Simulation summary

gaseous Rh(O2CH)3, name: tris(formato)rhodium; binary-encounter-Bethe (BEB) theory on G0W0 levels//ωB97X-D3(BJ) (remark: not checked against measurements); total EI cross section (12 eV) 0.359 Å²; total EI cross section (15 eV) 2.08 Å²; total EI cross section (20 eV) 5.80 Å²; total EI cross section (30 eV) 12.1 Å²; total EI cross section (50 eV) 18.2 Å²; total EI cross section (70 eV) 20.3 Å²
gaseous HfCl4(NHMe2), name: tetrachloro(dimethylamine)hafnium; binary-encounter-Bethe (BEB) theory on G0W0 levels//ωB97X-D3(BJ) (remark: not checked against measurements); total EI cross section (12 eV) 0.308 Å²; total EI cross section (15 eV) 3.56 Å²; total EI cross section (20 eV) 9.86 Å²; total EI cross section (30 eV) 18.4 Å²; total EI cross section (50 eV) 25.0 Å²; total EI cross section (70 eV) 26.2 Å²
gaseous BMe2F, name: fluorodimethylborane; binary-encounter-Bethe (BEB) theory on G0W0 levels//ωB97X-D3(BJ) (remark: not checked against measurements); total EI cross section (12 eV) 0.0329 Å²; total EI cross section (15 eV) 0.469 Å²; total EI cross section (20 eV) 2.35 Å²; total EI cross section (30 eV) 5.40 Å²; total EI cross section (50 eV) 8.11 Å²; total EI cross section (70 eV) 8.85 Å²
gaseous AlH2(CF3), name: dihydrido(trifluoromethyl)aluminium; binary-encounter-Bethe (BEB) theory on Hartree-Fock orbitals with an ωB97M-V threshold (remark: not checked against measurements); total EI cross section (12 eV) 0.0464 Å²; total EI cross section (15 eV) 0.545 Å²; total EI cross section (20 eV) 1.72 Å²